Simulation summary

We ran TM on Al4La2SrBaO12 [I4/mmm, tetragonal] (remark: doubtful: it includes the strain energy of another functional's geometry) and found that its alloy formation enthalpy from the P4/mmm parent compounds BaLaAl2O6 and SrLaAl2O6 is 3.199 meV/atom.